Simulation summary

Compound	Space group	Theory	Density of states within about 0.2 eV of the Fermi level [states/eV per atom]
AlInY	#194	DFT-HSE06	0.356